{"formula": "HCHO-adsorbed α-quartz SiO2 (0001) surface, 9.7 geminal silanol groups/nm²", "case": "undissociated, 0.70 molecules/nm²", "xc": "r²SCAN+rVV10", "remark": "at best metastable, as a reacted form is lower in r2SCAN+rVV10", "shortest O-H···O hydrogen bond length, from surface H to acceptor O [angstrom]": 1.87, "maximum change in C–O bond length upon adsorption [angstrom]": 0.009, "maximum change in C–H bond length upon adsorption [angstrom]": -0.006}